{"compound": "FeRuCo8Cu6", "space_group": "#69", "method": "SevenNet-0 (machine-learned potential)", "bulk modulus [GPa]": 180}
{"compound": "SiSn", "space_group": "Pmna", "system": "(100) surface, 8.3 Å film, hydrogen-capped", "method": "r2SCAN+rVV10", "electron affinity [eV]": 3.73}
{"compound": "SrLaAg2Ge2", "space_group": "#164", "system": "(11-20) facet, 4.5 Å thick film", "method": "HSE06 hybrid DFT", "remark": "doubtful", "density of states within about 0.2 eV of the Fermi level [states/eV per atom]": 0.580}
{"compound": "Ta2Mn3Si", "space_group": "#194", "system": "(10-10) facet, 4.2 Å thick film", "method": "r2SCAN meta-GGA", "remark": "doubtful", "work function [eV]": 4.49}